Computed values

GaSr₃N₃ (P6₃/m, #176) by r²SCAN+rVV10 => B_0 71 GPa
Ti28N33 (Fmmm) by DFT-r2SCAN => total magnetic moment per atom 0.0 μ_B/atom
Hf₆ON₂ (P3̄1m, #162), (0001) face by DFT-r2SCAN => work function φ 4.4 eV
CdZnSeS (Pna21) by r²SCAN+rVV10 => formation enthalpy -0.8 eV per atom